Computed values

Q: What does AM05 give for cubic Cs3As (Fm-3m)?
A: The ΔH_f is -0.43 eV/atom.

Task: estimate the PBEsol result for rhombohedral MoHfTaP3 (R3).
Answer: ΔH_f -1.01 eV/atom

Task: estimate the AM05 result for GaB4As5 (Cm) (remark: doubtful: it includes the strain energy of another functional's geometry).
Answer: ΔH_f 0.01 eV/atom

Q: What does LDA give for rhombohedral GaAl2Sb3 (R3)?
A: The ΔH_f is -0.14 eV/atom.

Task: estimate the LDA result for rhombohedral SrMgF2 (R-3m).
Answer: ΔH_f -2.73 eV/atom

Q: What does rMS-RPBEl give for Sc2O (P-3m1)?
A: The ΔH_f is -1.84 eV/atom.

Q: What does LDA give for monoclinic GeS2O8 (C2/m)?
A: The ΔH_f is -1.48 eV/atom.

Task: estimate the PET-OMat-S (machine-learned potential) result for orthorhombic Cu3Ag (Pmmm).
Answer: ΔH_f 0.07 eV/atom

Q: What does LAK give for tetragonal CuBaGe3 (I4mm) (remark: doubtful: it includes the strain energy of another functional's geometry)?
A: The ΔH_f is -0.25 eV/atom.

Q: What does PBEsol give for ScAl2Si (I4/mmm)?
A: The ΔH_f is -0.46 eV/atom.

Q: What does r2SCAN+rVV10 give for hexagonal Ag3Cu2La (P6/mmm)?
A: The ΔH_f is -0.09 eV/atom.

Q: What does optB88-vdW give for monoclinic Cd2Li2Rb2Se3S (C2) (remark: doubtful: it includes the strain energy of another functional's geometry)?
A: The ΔH_f is -1.13 eV/atom.

Q: What does r²SCAN give for TaCuGaAl (Pmmm)?
A: The ΔH_f is -0.25 eV/atom.

Q: What does PET-OMAD-S (machine-learned potential) give for rhombohedral AlGa4AsSb4 (R3m)?
A: The ΔH_f is -0.14 eV/atom.

Q: What does WC give for cubic MgNaAs (F-43m)?
A: The ΔH_f is -0.58 eV/atom.

Task: estimate the PBEsol result for monoclinic Pb4RbCs3Br12 (Pm).
Answer: ΔH_f -1.42 eV/atom

Task: estimate the r2SCAN+rVV10 result for tetragonal InAu3Sb2 (I4/mmm) (remark: doubtful: it includes the strain energy of another functional's geometry).
Answer: ΔH_f -0.10 eV/atom

Q: What does r²SCAN give for orthorhombic Si2Ge3C (Imm2)?
A: The ΔH_f is 0.30 eV/atom.

Q: What does PET-OMat-S (machine-learned potential) give for InGa2PBi2 (I-4m2)?
A: The ΔH_f is 0.01 eV/atom.

Task: estimate the MACE-MPA-0 (machine-learned potential) result for CoNi2Cu3Sn6 (R-3).
Answer: ΔH_f -0.11 eV/atom

Task: estimate the RPA@r2SCAN result for KNaNb2O6 (R3m).
Answer: ΔH_f -2.67 eV/atom

Q: What does MS1 give for Ba2PdPtH8 (C2/m)?
A: The ΔH_f is -0.55 eV/atom.

Task: estimate the r²SCAN result for trigonal B5AlN4As2 (P3m1).
Answer: ΔH_f -0.28 eV/atom

Q: What does r2SCAN+D3(BJ)-ATM give for rhombohedral CdHg3Se4 (R3m)?
A: The ΔH_f is -0.37 eV/atom.

Task: estimate the vdW-DF-cx result for Ba3Hf2S7 (I4/mmm) (remark: doubtful: it includes the strain energy of another functional's geometry).
Answer: ΔH_f -2.08 eV/atom

Task: estimate the rev-vdW-DF2 result for monoclinic AgBrCl (P2_1/m) (remark: doubtful: it includes the strain energy of another functional's geometry).
Answer: ΔH_f -0.47 eV/atom

Task: estimate the rev-vdW-DF2 result for tetragonal Mo5Nb2Ta (I4/mmm).
Answer: ΔH_f -0.13 eV/atom

Task: estimate the r²SCAN result for WIn2SbO8 (Cmmm).
Answer: ΔH_f -1.88 eV/atom

Task: estimate the r²SCAN result for ScHfN (P3m1).
Answer: ΔH_f -1.36 eV/atom

Task: estimate the r²SCAN result for Pb4S3O5 (P1).
Answer: ΔH_f -0.50 eV/atom

Q: What does PBEsol give for tetragonal Pd2Zr3Hf (P4mm)?
A: The ΔH_f is -0.50 eV/atom.

Task: estimate the OFR2 result for orthorhombic GaBAsSb (Pmm2).
Answer: ΔH_f 0.10 eV/atom